Calculated properties

Q: What does HSE06 give for Pb substituting for Ti in L12 TiAl3 (space group Pm-3m) (1 in 8)?
A: The ΔE_sub is 4.14 eV.

Q: What does r²SCAN give for the point defect Sc_{Ca} in rhombohedral Li2CaMgCl6 (space group R3) (1 in 4) (remark: doubtful: the run may have ended in a false, metastable or unconverged electronic or spin state)?
A: The ΔE_sub is 2.13 eV.